Computed values

Ir(111) with no preadsorbed species, band of the bend of SiH bonded to Cl and two Ir (the higher in wavenumber of 2 such; one mode per cell) at the reacting site before the step SiH2Cl* → SiH2* + Cl* (earlier: SiH2Cl2 dissociates at its bond to Cl), cell area 1.0 nm² / rev-vdW-DF2 (remark: not checked against measurements; one H had left the Si atom beforehand, which the equation doesn't show) / surface-normal component of the infrared intensity per cell 11 km/mol
H/diamond(111) (one H on each outermost C), band of the antisymmetric C-H stretch of CH3 bonded to N (the lower in wavenumber of 2 such; 6 modes per cell) at the reacting site after the step C-H* + Hf(NMe2)4 → C-Hf(NMe2)3* + HNMe2, cell area 0.9 nm² / r2SCAN+rVV10 (remark: not checked against measurements; the product may have lower forms) / surface-normal component of the infrared intensity per cell 160 km/mol
amorphous SiO2 with 4.1 OH/nm², band of the Si-O stretch of OH bonded to Si (mixed with the Si-O stretch of O bonded to Ru and Si; the highest in wavenumber of 3 such; one mode per cell) at the reacting site after the step O-H* + O-Ru(C5H5)* → (O)2Ru* + CpH (earlier: RuCp2 binds at O-H and loses Cp as CpH), cell area 1.5 nm² / r2SCAN+rVV10 (remark: not checked against measurements; one small patch, and a learned potential made the glass; the product may have lower forms) / surface-normal component of the infrared intensity per cell 4.9 km/mol
Ru(0001) with no preadsorbed species, band of the antisymmetric Ru-N stretch of N bonded to C and three Ru (2 modes per cell) at the reacting site after the step NMe2* → NMe* + CH3* (earlier: NMe2 is adsorbed alone), cell area 1.0 nm² / rev-vdW-DF2 (remark: not checked against measurements; the product may have lower forms) / surface-normal component of the infrared intensity per cell 0.0 km/mol
clean Si(001)-2×1, band of the Ge-H stretch of GeH bonded to three Si (one mode per cell) at the reacting site after the step NH3(g) → NH2* + H* (at neighbouring atoms of two dimers in one row (bare Ge and bare Ge)), 2.4 nm² cell / DFT (PBEsol) (remark: not checked against measurements; the product may have lower forms) / surface-normal component of the infrared intensity per cell 13 km/mol
hydroxylated monoclinic HfO2(-111) slab carrying 2.3 bridging and 2.3 terminal OH groups per square nanometer, band of the skeletal bend at W bonded to five F and two O (mixed with the skeletal bend at Hf bonded to F and six O; one mode per cell) at the reacting site after the step O-H* + WF6 → O-WF5* + HF, cell area 1.3 nm² / DFT (PBEsol) (remark: not checked against measurements; other bonds also changed, which the equation doesn't show; the product may have lower forms; less sure, as it couples to atoms that were held) / surface-normal component of the infrared intensity per cell 15 km/mol
GaN(10-10) slab with a single H adsorbed on every top-layer N and a single OH on every top-layer Ga, band of the torsion of OH bonded to Ga (5 modes per cell), cell area 1.0 nm² / rev-vdW-DF2 (remark: not checked against measurements) / surface-normal component of the infrared intensity per cell 0.0 km/mol
β-Si3N4(0001) with 6.0 NH2 and 6.0 NH per nm², band of the N-H stretch of weakly hydrogen-bonded NH bonded to two Si (one mode per cell) at the reacting site after the step N-HfCl3* + N2H4 → N-HfCl2(NHNH2)* + HCl (earlier: HfCl4 binds at N-H and loses Cl as HCl), 1.5 nm² cell / DFT (PBEsol) (remark: not checked against measurements; the product may have lower forms; rough, from few k-points) / integrated IR absorption intensity per cell, summed over both in-plane polarisations 84 km/mol
amorphous InGaZnO4 with 6.9 OH/nm², band of the O-H stretch of OH bonded to Ga (one mode per cell) at the reacting site before the step O-H* + Si(OEt)4 → O-Si(OEt)3* + EtOH, cell area 1.2 nm² / DFT (PBEsol) (remark: not checked against measurements; one small patch, and a learned potential made the glass; rough, from few k-points) / integrated IR absorption intensity per cell, summed over both in-plane polarisations 14 km/mol
H2S/zb-ZnS(110) (one molecule per top-layer Zn, 1/3 dissociated into SH and H), band of the symmetric Hf-Cl stretch of Cl bonded to Hf (mixed with the Zn-S stretch of SH bonded to Hf and Zn; one mode per cell) at the reacting site after the step S-H* + HfCl4 → S-HfCl3* + HCl, cell area 1.2 nm² / r2SCAN+rVV10 (remark: not checked against measurements; the product may have lower forms) / surface-normal component of the infrared intensity per cell 4.2 km/mol
W(110) with no preadsorbed species, band of the umbrella of CH3 bonded to C (the higher in wavenumber of 2 such; one mode per cell) at the reacting site after the step Ru(dmbd)(CO)3 → Ru(dmbd)(CO)2* + CO* (dmbd = 2,3-dimethylbutadiene), cell area 1.1 nm² / rev-vdW-DF2 (remark: not checked against measurements; the product may have lower forms) / surface-normal component of the infrared intensity per cell 1.9 km/mol
OH-terminated α-Al2O3(0001) with 15.3 bridging OH nm⁻², band of the rock of CH3 bonded to Si (the 3rd highest in wavenumber of 3 such; one mode per cell) at the reacting site after the step O-H* + O-SiMe2(NMe2)* → (O)2SiMe2* + HNMe2 (earlier: SiMe2(NMe2)2 binds at O-H and loses NMe2 as HNMe2), cell area 1.4 nm² / DFT (PBEsol) (remark: not checked against measurements; the product may have lower forms; rough, from few k-points) / integrated IR absorption intensity per cell, summed over both in-plane polarisations 2.7 km/mol
Mo(110) with no preadsorbed species, band of the antisymmetric Mo-C stretch of C bonded to Co, three Mo and O (the higher in wavenumber of 2 such; one mode per cell) at the reacting site after the step CoCp(CO)2 → Co(C5H5)(CO)* + CO*, cell area 1.1 nm² / r2SCAN+rVV10 (remark: not checked against measurements; the product may have lower forms) / surface-normal component of the infrared intensity per cell 0.4 km/mol
bare (001) surface of monoclinic WO3, band of the Mo-Cl stretch of Cl bonded to Mo (mixed with the W-O stretch of O bonded to Mo and W; one mode per cell) at the reacting site after the step MoO2Cl2 → MoO2Cl* + Cl*, cell area 1.1 nm² / DFT (PBEsol) (remark: not checked against measurements; the product may have lower forms) / surface-normal component of the infrared intensity per cell 7.2 km/mol
AlN(10-10), with one NH2 on each top Al and one H on each top N, band of the rock of NH2 bonded to Al and Hf (one mode per cell) at the reacting site after the step N-H* + HfCl4 → N-HfCl3* + HCl, 0.9 nm² cell / DFT (PBEsol) (remark: not checked against measurements; the product may have lower forms; less sure, as it couples to atoms that were held) / surface-normal component of the infrared intensity per cell 1.0 km/mol
Ge(100)-(2×1), with one H on each dimer atom, band of the antisymmetric deformation of CH3 bonded to C (mixed with the scissor of CH2 bonded to C and N; 5 modes per cell) at the reacting site after the step Ge-H* + Hf(NEtMe)4 → Ge-Hf(NEtMe)3* + HNEtMe, 1.3 nm² cell / r2SCAN+rVV10 (remark: not checked against measurements; the product may have lower forms) / surface-normal component of the infrared intensity per cell 10 km/mol
Rh(111) with no preadsorbed species, band of the umbrella of CH3 bonded to C (mixed with the antisymmetric deformation of CH3 bonded to C; one mode per cell) at the reacting site before the step Et* + H* → C2H6 (earlier: C2H6 dissociates at a bond to H), cell area 1.0 nm² / r2SCAN+rVV10 (remark: not checked against measurements) / surface-normal component of the infrared intensity per cell 2.9 km/mol
4H-SiC(0001), with one H on each top Si atom, band of the antisymmetric C-H stretch of CH3 bonded to N (the 3rd highest in wavenumber of 3 such; 6 modes per cell) at the reacting site after the step Si-H* + Hf(NMe2)4 → Si-Hf(NMe2)3* + HNMe2, 1.0 nm² cell / DFT (PBEsol) (remark: not checked against measurements; the product may have lower forms) / surface-normal component of the infrared intensity per cell 98 km/mol